{"formula": "CoSi2", "sg": "Fm-3m", "case": "phosphorus interstitial (P_i), P pushes one Co aside and takes its lattice position, PH3/H2 atmosphere at 1 bar of each gas, barring compound formation", "xc": "RPBE on rescaled r²SCAN geometries", "remark": "not checked against measurements", "base-10 logarithm of the solid solubility of phosphorus at 100 °C in atoms per matrix atom": -14.5, "base-10 logarithm of the solid solubility of phosphorus at 400 °C in atoms per matrix atom": -7.6, "base-10 logarithm of the solid solubility of phosphorus at 800 °C in atoms per matrix atom": -4.2}